Computed values

α-quartz silica (P3₂21, #154), Zr_Si-C_Si associate, charge +1, spin 1/2, about C1 symmetry, nucleus: Si with 4 O at 1.60 to 1.63 Å, 3.4 Å from the atom with the most spin; DD-PBE0 on HSE06 geometries (remark: the isotropic part lacks core polarization); ²⁹Si isotropic hyperfine coupling constant 1.43 MHz; ²⁹Si dipolar hyperfine coupling T (A∥ = a_iso + 2T) -0.47 MHz
silicon-I, Te_Si-In_Si associate, charge 0, spin 1/2, about C3v symmetry, nucleus: Si with 4 Si at 2.35 to 2.36 Å, 3.63 Å from the atom with the most spin, mean of 6 alike; PBEsol on HSE06 geometries (remark: the cell is far too small for this state; the isotropic part lacks core polarization); ²⁹Si isotropic hyperfine coupling constant -8.82 MHz; ²⁹Si dipolar hyperfine coupling T (A∥ = a_iso + 2T) -0.40 MHz
4H-SiC (P63mc), Mg on Si's site next to interstitial F, 4H polytype, charge +1, spin 1, on the quasi-cubic site of Si, about Cs symmetry, nucleus: Si with 4 C at 1.85 to 1.95 Å and 1 Mg at 2.58 Å, 1.87 Å from the atom with the most spin, mean of 2 alike; DD-PBE0 on HSE06 geometries (remark: the isotropic part lacks core polarization); ²⁹Si isotropic hyperfine coupling constant 12.2 MHz; ²⁹Si dipolar hyperfine coupling T (A∥ = a_iso + 2T) -0.54 MHz
beta-silicon nitride (P6₃/m, #176), Mg_Si-Hf_Si associate, charge -1, spin 1/2, about Cs symmetry, nucleus: Si with 4 N at 1.69 to 1.72 Å, 1.69 Å from the atom with the most spin; r2SCAN on HSE06 geometries (remark: the isotropic part lacks core polarization); ²⁹Si isotropic hyperfine coupling constant 27.7 MHz; ²⁹Si dipolar hyperfine coupling T (A∥ = a_iso + 2T) 0.46 MHz